Calculated properties

## amorphous HfO2 surface at a coverage of 6.7 OH per nm², S atom (bonded to O and 2 Cl) of intact adsorbed SOCl2, areal coverage of 0.84 per square nanometer
r²SCAN on r²SCAN+rVV10 geometries results
remark: one small patch, and a learned potential made the glass; at best metastable, as a reacted form is lower; less sure, as electrons probably drifted into a level that the hole pulls down
Bader charge of S (with the core hole, counting its charge): 1.33 e
adsorbate's gain of Bader electrons with the core hole (which overstates the charge transfer): 0.50